We ran r²SCAN on the sodium lithium nickel oxide Na6Li2Ni5O10 (Cm) and found that its maximum atom-resolved spin moment is 0.540 μB. When the niobium molybdenum nitride NbMoN2 (P-3m1) (under biaxial strain of +2% in the (10-10) plane, other dimensions fixed) is calculated with GGA-PBEsol, the mean NN distance is 2.202 angstrom, the d_min(Mo–first shell) is 2.193 angstrom and the maximum distance from Mo to its first-shell neighbors is 2.199 angstrom.